a shorted capacitor of polar (Pca21) Hf0.5Zr0.5O2 (001) between Mo(110) electrodes, 8 cation planes thick, ordered alloy, bcc Mo strained to fit the film, abrupt single-domain model, polarization counted from cubic fluorite, with 1/2 N added for each outermost cation at its top interface, polarized toward the top interface
functional: LDA on r2SCAN+rVV10 geometries
remark: not checked against measurements
n-type Schottky barrier shift at the top interface with respect to the stoichiometric case: 0.18 eV

ferroelectric Pca2_1 Hf0.5Zr0.5O2(111) film sandwiched between Ru(0001) electrodes under short-circuit conditions, 6 cation planes thick, ordered alloy, hcp Ru strained to fit the film, abrupt single-domain model, polarization counted from cubic fluorite, with 1/2 O removed and 1/2 F added for each outermost cation at its top interface, polarized away from the top interface
functional: r2SCAN+rVV10
remark: not checked against measurements
n-type Schottky barrier shift at the top interface with respect to the stoichiometric case: -0.22 eV

ferroelectric Pca2_1 Hf0.5Zr0.5O2(001) film sandwiched between W(110) electrodes under short-circuit conditions, 8 cation planes thick, ordered alloy, bcc W strained to fit the film, abrupt single-domain model, polarization counted from cubic fluorite, with 1/2 O added and 1/2 H added for each outermost cation at its top interface, polarized away from the top interface
functional: LDA on r2SCAN+rVV10 geometries
remark: not checked against measurements
n-type Schottky barrier shift at the top interface with respect to the stoichiometric case: 0.04 eV